DFT results

crystal	symmetry	theory	remark	energy of mixing from Mg2SiO4 and Mg2GeO4 in the Pnma structure [meV/atom]
Mg8SiGe3O16	Pm	HSE06	doubtful: it includes the strain energy of another functional's geometry	2.469